Simulation summary

crystal	space group	case	method	remark	average nearest-neighbor outward relaxation at the defect site [Å]
B20 CoSi	P2<sub>1</sub>3	Vac<sub>Si</sub><sup>×</sup> center, 32-atom simulation cell	DFT (PBE)	doubtful: the result may have an error that comes from the set-up or the analysis	-0.018